Simulation summary

[r2SCAN shifted to the HSE06 gap] ScCuBaSeS2 in Cmcm: refractive index n along [100] at λ = 589 nm = 2.85, b-axis refractive index at 589 nm = 2.70, RI at 589 nm (along c) = 2.95
[r2SCAN+rVV10 shifted to the HSE06 gap] Na2PtBr4 (sodium platinum bromide) in I4/mmm: ordinary-ray index of refraction at a wavelength of 589 nm = 2.07, RI at 589 nm (along c) = 1.76
[r2SCAN shifted to the HSE06 gap] K2SiO2S in P-1: RI at 589 nm (vibration direction 32° from a) = 1.67, refractive index n for 589 nm light polarised at 8° to the c axis = 1.68, n (λ = 589 nm, E at 47° to b) = 1.78
[r2SCAN+U shifted to the HSE06 gap] CoO2 (cobalt(IV) oxide) in Pnma: refractive index n along [100] at λ = 589 nm = 4.10, b-axis refractive index at 589 nm = 3.78, RI at 589 nm (along c) = 4.13
[r2SCAN shifted to the HSE06 gap] AmZrO3 (americium zirconium oxide) in Pnma: refractive index n along [100] at λ = 589 nm = 3.22, b-axis refractive index at 589 nm = 3.15, RI at 589 nm (along c) = 3.12
[r2SCAN shifted to the HSE06 gap] Rb2AcReN4 (rubidium actinium rhenium nitride) in Pmn21: refractive index n along [100] at λ = 589 nm = 2.36, b-axis refractive index at 589 nm = 2.22, RI at 589 nm (along c) = 2.27
[r2SCAN+rVV10 shifted to the HSE06 gap] Ba5Sb2O2 in C2/m: b-axis refractive index at 589 nm = 3.33, refractive index n for 589 nm light polarised at 47° to the c axis = 3.70, RI at 589 nm (vibration direction 31° from a) = 3.90
[r2SCAN+rVV10 shifted to the HSE06 gap] C12H11ClN4O2Pd in C2/m: refractive index n for 589 nm light polarised at 27° to the c axis = 1.84, b-axis refractive index at 589 nm = 2.26, RI at 589 nm (vibration direction 50° from a) = 2.37
[r2SCAN+rVV10 shifted to the HSE06 gap] C8H20N6S2 in Cc: b-axis refractive index at 589 nm = 1.71, RI at 589 nm (vibration direction 47° from a) = 1.71, refractive index n for 589 nm light polarised at 42° to the c axis = 1.75
[r2SCAN+rVV10 shifted to the HSE06 gap] Tl3TmY2Te6 (thallium thulium yttrium telluride) in C2/m: b-axis refractive index at 589 nm = 3.43, refractive index n along [100] at λ = 589 nm = 3.43, refractive index n for 589 nm light polarised normal to (001) = 3.52
[r2SCAN+U shifted to the HSE06 gap] Li2Cr3WO8 in Cc: refractive index n for 589 nm light polarised at 11° to the c axis = 2.39, b-axis refractive index at 589 nm = 2.41, RI at 589 nm (vibration direction 12° from a) = 2.44
[r2SCAN+rVV10 shifted to the HSE06 gap] defect chalcopyrite zinc gallium telluride: ordinary-ray index of refraction at a wavelength of 589 nm = 3.49, RI at 589 nm (along c) = 3.53